First-principles data

Q: What does DFT (r2SCAN) give for Ta<sub>0.66</sub>Zr<sub>0.2</sub>Lu<sub>0.14</sub>O<sub>2.26</sub> glass (remark: a learned potential made the glass)?
A: The ε<sub>s</sub> is 18.5.

Task: estimate the DFT (r2SCAN) result for Hf<sub>0.86</sub>La<sub>0.14</sub>O<sub>1.93</sub> glass (remark: a learned potential made the glass).
Answer: ε<sub>s</sub> 18.5

Q: What does hybrid DFT (HSE06) give for silicon yttrium oxynitride glass (Y/(Si+Y) = 0.26, N/(N+O) = 0.05) (remark: a learned potential made the glass)?
A: The computed E<sub>gap</sub> (incl. tail states) is 5.19 eV.

Q: What does DFT (r2SCAN) give for Sn<sub>0.75</sub>Ga<sub>0.13</sub>Zn<sub>0.12</sub>O<sub>1.815</sub> glass (remark: a learned potential made the glass)?
A: The ε<sub>s</sub> is 14.6.

Q: What does r2SCAN+rVV10 give for amorphous Zn57Ga43 oxide (remark: a learned potential made the glass)?
A: The ρ is 5.309 g/cm³, the elastic modulus (E) is 94.9 GPa, the mean cation coordination number is 4.30, the bond length (mean) is 1.935 Å and the formation energy relative to the pure elements is -1.77 eV/atom.

Q: What does r2SCAN with HSE06's shift give for amorphous Sb36Ge19Te45 (remark: a learned potential made the glass; this method failed a lab check: Tauc gap, between like materials)?
A: The computed optical band gap E<sub>g</sub> from the Tauc plot is 0.428 eV.

Task: estimate the r2SCAN+rVV10 result for Hf<sub>0.69</sub>Ba<sub>0.31</sub>O<sub>1.69</sub> glass (remark: a learned potential made the glass).
Answer: ρ 7.863 g/cm³, elastic modulus (E) 94.8 GPa, mean cation coordination number 6.55, bond length (mean) 2.348 Å and formation energy relative to the pure elements -3.62 eV/atom

Task: estimate the DFT (r2SCAN) result for silicon yttrium aluminum oxynitride glass (Y/(Si+Y+Al) = 0.26, Al/(Si+Y+Al) = 0.18, N/(N+O) = 0.19) (remark: a learned potential made the glass).
Answer: computed E<sub>gap</sub> (incl. tail states) 3.74 eV

Q: What does r2SCAN+rVV10 give for aluminum hafnium lanthanum oxynitride glass (Hf/(Al+Hf+La) = 0.36, La/(Al+Hf+La) = 0.26, N/(N+O) = 0.2) (remark: a learned potential made the glass)?
A: The ρ is 6.557 g/cm³, the elastic modulus (E) is 117 GPa, the mean cation coordination number is 5.55, the bond length (mean) is 2.157 Å and the formation energy relative to the pure elements is -3.11 eV/atom.

Task: estimate the r2SCAN with HSE06's shift result for amorphous Ge44Sb19Se37 (remark: a learned potential made the glass; this method failed a lab check: Tauc gap, between like materials).
Answer: computed optical band gap E<sub>g</sub> from the Tauc plot 0.550 eV

Q: What does DFT (r2SCAN) give for amorphous Ge37Ga20S30Te13 (remark: a learned potential made the glass)?
A: The ε<sub>s</sub> is 18.1.

Q: What does r2SCAN with HSE06's shift give for amorphous Si65Y18Ca17 oxynitride with 47% N (remark: a learned potential made the glass)?
A: The computed optical band gap E<sub>g</sub> from the Tauc plot is 4.69 eV and the index of refraction at 633 nm is 1.887.

Q: What does DFT (r2SCAN) give for silicon zirconium oxynitride glass (Zr/(Si+Zr) = 0.07, N/(N+O) = 0.69) (remark: a learned potential made the glass)?
A: The ε<sub>s</sub> is 8.18.

Q: What does r2SCAN with HSE06's shift give for amorphous Si87Ca13 oxynitride with 74% N (remark: a learned potential made the glass)?
A: The computed optical band gap E<sub>g</sub> from the Tauc plot is 5.00 eV and the index of refraction at 633 nm is 1.902.

Q: What does DFT (r2SCAN) give for amorphous Hf54Nb17Si17Sr12 oxide (remark: a learned potential made the glass)?
A: The ε<sub>s</sub> is 16.1.

Task: estimate the r2SCAN+rVV10 result for La<sub>0.4</sub>Ta<sub>0.35</sub>Al<sub>0.25</sub>O<sub>1.85</sub> glass (remark: a learned potential made the glass).
Answer: ρ 6.572 g/cm³, elastic modulus (E) 104 GPa, mean cation coordination number 6.14, bond length (mean) 2.202 Å and formation energy relative to the pure elements -3.41 eV/atom